* silylated SiO2 (α-cristobalite, (101) face) with 2.4 –OSi(CH₃)₃ and 2.4 residual OH per nm², surface O atom (bonded to H and Si, and to Al of the adsorbate; 3.4 Å below the adsorbate-free surface's top heavy atom) beside intact adsorbed AlMeCl2, adsorbed at a surface density of 0.61 × 10¹⁴ per cm²: r²SCAN+rVV10 (remark: one of several forms of this termination) bond length d(O-H) 0.97 Å, bond length d(O-Si) 1.70 Å, r(O_surf–Al_ads) 1.92 Å
* La2O3(0001) (hexagonal, hydroxylated, 10.0 OH/nm²), O atom (in C2H6AlO; bonded to H and Al, and to La of the surface; accepting 2 H bonds from O) of the adsorbed product of the step O-AlEt2* + H2O → O-AlEt(OH)* + C2H6 (earlier: AlEt3 monomer binds at O-H and loses Et as C2H6), adsorbed at a surface density of 0.83 × 10¹⁴ per cm²: r²SCAN+rVV10 (remark: one of several forms of this termination; the surface is metastable, as it has a lower form; the product may have lower forms) bond length d(O-H) 0.96 Å, bond length d(O-Al) 1.79 Å, distance from adsorbate O to the bonded surface La atom 2.82 Å, min. accepted H-bond length (H···A, donor O) 2.04 Å, perpendicular height above the outermost heavy atom of the adsorbate-free substrate 1.0 Å
* hydroxylated β-Ga2O3(010), with 5.8 terminal OH and 5.8 bridging OH per nm², surface O atom (bonded to H and Ga, and to Sn of the adsorbate; donating an H bond to O; 0.5 Å below the adsorbate-free surface's top heavy atom) beside the adsorbed product of the step O-Sn(NMe2)3* + H2O → O-Sn(NMe2)2(OH)* + HNMe2 (earlier: Sn(NMe2)4 binds at O-H and loses NMe2 as HNMe2), coverage 0.73 per nm²: r²SCAN+rVV10 (remark: the product may have lower forms) bond length d(O-H) 0.99 Å, bond length d(O-Ga) 1.95 Å, r(O_surf–Sn_ads) 2.11 Å, donated H-bond length (H···O) 1.72 Å
* amorphous Ta2O5 with 4.7 OH per nm², surface O atom (bonded to H and Ta, and to Al of the adsorbate; 2.3 Å below the adsorbate-free surface's top heavy atom) beside the adsorbed product of the step O-H* + O-AlEt2* → (O)2AlEt* + C2H6 (earlier: AlEt3 monomer binds at O-H and loses Et as C2H6), coverage 0.79 per nm²: r²SCAN+rVV10 (remark: one small patch, and a learned potential made the glass; the surface is metastable, as it has a lower form; the product may have lower forms) bond length d(O-H) 0.96 Å, bond length d(O-Ta) 2.20 Å, r(O_surf–Al_ads) 1.82 Å